First-principles data

crystal, system, functional, remark, result
"Au(001)/PbTiO3(001)/SrRuO3(001) capacitor, listed top to bottom, with SrO-ended SrRuO3 and tetragonal P4mm PbTiO3, in short circuit", "17 cation planes terminated by TiO2, cubic perovskite SrRuO3 and fcc Au electrodes strained to the film, abrupt, single domain, P pointing away from the top electrode after spontaneous back-switching from the opposite direction", r²SCAN+rVV10, not checked against measurements; the top electrode is strained by up to 5.7%, out-of-plane strain in the film's middle (relative to the bulk at the same in-plane lattice) -3.2 %
a shorted capacitor of tetragonal (P4mm) BaTiO3 (001) between VN(001) electrodes, "16 cation planes thick, ending in TiO2 below and BaO above, rock-salt VN strained to fit the film, abrupt single-domain model, polarized away from the top interface", r²SCAN+rVV10, not checked against measurements, out-of-plane strain in the film's middle (relative to the bulk at the same in-plane lattice) 0.1 %; mean out-of-plane polar cation-anion offset in the bulk 0.14 Å
"capacitor at V = 0 (film: wurtzite ZnO (0001), both electrodes: TiC (111) with Ti termination)", "B1-phase TiC strained in plane to the film's lattice parameters, 8 cation layers in the film, monodomain", r²SCAN+rVV10, not checked against measurements; the electrode is strained by up to 5.7%; an interface reacted, out-of-plane strain in the film's middle (relative to the bulk at the same in-plane lattice) 0.5 %